Crystal; System; Theory; Remark; Total spin magnetic moment of the cell [μB]; Maximum site-projected spin moment [μB]
double perovskite LaNaCs2Cl6; Sr-for-Na substitution (Sr_Na), 1/4 substitution; PBEsol; doubtful: the moment doesn't fit the electron count, so bands are partly filled on this k-mesh; 0.785; 0.105